LDA run on NbWS3Se, 2D form (remark: doubtful) finished: work function = 6.1 eV